DFT results

- AlSiTe$_{3}$ [P-31m]: r2SCAN+D4 minimum energy spacing between the highest and second-highest valence bands near the band edge 0.00 eV, hole effective mass in the lightest direction 0.41 m0, maximum eigenvalue of the hole effective-mass tensor 1.90 m0, energy separation between the highest and second-highest valence bands at the VBM k-point 0.21 eV, avg. intralayer hole eff. mass 0.41 m0
- W$_{2}$SnSr$_{4}$O$_{12}$ [R-3]: r2SCAN electronic dielectric permittivity ε$_{el}$ (r2SCAN meta-GGA) 4.17